DFT results

| compound | space group | case | theory | remark | substitution energy [eV] |
|---|---|---|---|---|---|
| BaCF | C2/m | N substituting for C, 1 in 8 | PET-OMat-S+D3(BJ) (machine-learned potential) | - | -1.72 |
| Mg2Cu3Ge | P63/mmc | Fe substituting for Cu, 1 in 18 | r2SCAN meta-GGA | - | 0.71 |
| monoclinic ScYK2Te4 | P2/m | point defect Br_Te (next to 3 K, 1 Sc and 2 Y), 1 in 16 | HSE06 hybrid DFT | doubtful: it includes the strain energy of another functional's geometry | 0.18 |
| tetragonal BiPd5Se | P4/mmm | point defect Ge_Bi, 1 in 4 | mBEEF | doubtful: it includes the strain energy of another functional's geometry | -0.20 |